Computed values

LiNa₂Sb (space group P6₃/mmc) by vdW-DF-cx => directionally averaged hole effective mass (harmonic mean) 0.344 m₀, Hill-averaged shear modulus G_H 17.29 GPa, Hill-averaged Young's modulus 41.04 GPa, C11 51.09 GPa, C12 10.49 GPa, C13 6.46 GPa